Computed values

When ordered MgSe0.75Te0.25 [Cm] (-1% uniaxial strain along [010]) is calculated with PET-OMAD-S (machine-learned potential), the volume per atom is 28 Å³ per atom. We ran r²SCAN on TaZr2CN2 [I4mm] and found that its ρλ along the c-axis is 24.32 10⁻¹⁶ Ω m². We ran r²SCAN on Y2LuAlS6 [R3] (on the lattice of Y2ScAlS6) (remark: without LO-TO splitting) and found that its top zone-centre optical mode is 361 1/cm. We ran PET-OMAD-S (machine-learned potential) on MgCd2ZnS4 [P-42m] and found that its minimum optical phonon frequency ω_min at the Γ point (imaginary modes negative) is 53.27 1/cm, its average κL at 300 K is 10.48 W/m-K, its lattice thermal conductivity perpendicular to the c axis at 300 K is 10.96 W/m-K, its c-axis κ_lat at 300 K is 9.534 W/m-K and its lattice thermal conductivity (κxx + κyy + κzz)/3 at 300 K with one isotope per element is 10.95 W/m-K.